Calculations on KClF6 (R-3) with r²SCAN (remark: doubtful: two programs disagree under PBEsol) yield a unit-cell parameter a of 7.402 Å.
With HSE06, we obtain for ZrTiPd2Si2 (P-4m2) a unit-cell parameter a of 4.202 Å, a c-axis lattice parameter of 5.948 Å, a ρ of 6.452 g/cm^3, an average distance from each atom to its closest neighbor of 2.560 Å and a mean bond length at the Pd site for 8-fold coordination of 2.575 Å.
With r²SCAN, we obtain for CoTe (P6_3/mmc) a unit-cell parameter a of 3.865 Å, a c-axis lattice parameter of 5.328 Å, a ρ of 8.989 g/cm^3, an average distance from each atom to its closest neighbor of 2.599 Å and a mean bond length at the Co site for 8-fold coordination of 2.615 Å. Experiment gives CoTe (P63/mmc) a = 3.88, c = 5.37 Å (B8) and a density of 8.8 g/cm³ (hexagonal, 298 K).
Calculations on Cd5SSeTe3 (R3m) (uniaxial [0001] strain of -1.6%) with HSE06 yield a unit-cell parameter a of 4.506 Å, a c-axis lattice parameter of 54.17 Å, a ρ of 5.523 g/cm^3, an average distance from each atom to its closest neighbor of 2.691 Å, a shortest Se nearest-neighbour distance of 2.644 Å and a longest center-to-vertex distance in the Se coordination polyhedron of 2.708 Å.